First-principles data

* Se₈SnZr₃ in #166: r²SCAN+D3(BJ) formation energy from the elements -1.2 eV per atom
* Ni₃Ru in #139: RPA@PBEsol (remark: doubtful: it includes the strain energy of another functional's geometry) formation energy from the elements 0.1 eV per atom